amorphous indium-zinc oxide (1:3 In:Zn), Zn atom (bonded to 5 O; 3.57 Å from the defect) at an O vacancy (charge +2; the missing O was bonded to 1 In and 3 Zn; nearest metals Zn at 2.4 Å, In at 2.4 Å, Zn at 2.5 Å, Zn at 2.7 Å and Zn at 2.9 Å) by r2SCAN (remark: not checked against measurements; a learned potential made the glass; without the cell's charged background, about 0.2 eV higher per unit of positive charge; with the core hole its sign may differ) → initial-state contribution to the Zn 1s binding energy shift from the average over Zn atoms in the defect-free film 0.40 eV, initial-state ΔBE(Zn 1s) vs. the same atom without the defect 0.04 eV
amorphous In-Ga oxide (In:Ga = 1:5), Ga atom (bonded to 4 O; 3.66 Å from the defect) at interstitial H (charge +1; as a hydroxyl; nearest metals Ga at 2.3 Å, In at 2.4 Å, Ga at 2.5 Å, In at 2.7 Å and Ga at 2.8 Å) by LAK on r2SCAN geometries (remark: such values missed their lab check; a learned potential made the glass) → gallium-71 quadrupolar coupling C_Q 26.4 MHz
BP (F-43m) with Mg on 1.56% of the B sites (6.7×10²⁰ cm⁻³), periodic array of neutral dopants, at the undoped r2SCAN lattice, no spin-orbit coupling by r2SCAN (remark: not checked against measurements; its carriers are neither clearly free nor bound; the valence band edge is ill-defined) → calculated mean energy of the in-gap dopant band (VBM = 0) 0.10 eV, calculated lower edge of the in-gap impurity band relative to the VBM -0.01 eV, calculated E_max(in-gap impurity band) − Ev 0.26 eV, filling fraction of the dopant-induced band in the gap 63 %, projection of the in-gap impurity band onto the Mg atom 3 %, in-gap IB weight on the NN atoms of Mg 27 %
monoclinic hafnium dioxide [P2_1/c], Nb replacing Hf paired with Si replacing Hf, charge +1, atom: O with 1 Si at 1.70 Å and 3 Hf at 2.38 to 2.79 Å, 1.7 Å from the defect by HSE06 ΔSCF on r2SCAN geometries (remark: such values missed their lab check) → O 1s core-level shift relative to the same site in the perfect crystal 0.53 eV, O 1s core-level binding energy shift relative to the average over O sites in the perfect crystal 0.79 eV